## monoclinic HfO2 (P21/c), W on Hf's site next to Y on Hf's site, charge -1, spin 1, about C1 symmetry, nucleus: Hf with 7 O at 2.04 to 2.24 Å, 3.4 Å from the atom with the most spin
PBEsol on HSE06 geometries results
remark: hardly checked against measurements for such a metal; the isotropic part lacks core polarization
A$_{iso}$(¹⁷⁷Hf): 9.87 MHz
dipolar ¹⁷⁷Hf hyperfine coupling constant T (A∥ = a$_{iso}$ + 2T): 0.29 MHz

## HfZrO$_4$ (#7), tantalum substituting for hafnium paired with the hydrogen interstitial, polar orthorhombic phase, Hf and Zr in alternate (001) planes, charge +1, spin 1/2, about C1 symmetry, nucleus: Hf with 7 O at 2.08 to 2.21 Å and 1 H at 2.44 Å, 3.85 Å from the atom with the most spin
HSE06 results
remark: hardly checked against measurements for such a metal; this charge is never the stable one; the isotropic part lacks core polarization
A$_{iso}$(¹⁷⁷Hf): 3.77 MHz
dipolar ¹⁷⁷Hf hyperfine coupling constant T (A∥ = a$_{iso}$ + 2T): 0.39 MHz